With r²SCAN on HSE06 geometries, we obtain for a complex of a W atom occupying a Hf lattice site and a Lu atom occupying a Hf lattice site in monoclinic hafnium dioxide (charge 0, spin 1/2, about C1 symmetry, nucleus: O with 1 W at 1.96 Å, 1 Hf at 2.04 Å and 1 Lu at 2.17 Å, 1.96 Å from the atom with the most spin) a ¹⁷O quadrupole coupling constant of -2.84 MHz and a net spin within the atom's Voronoi cell of 0.028 electrons.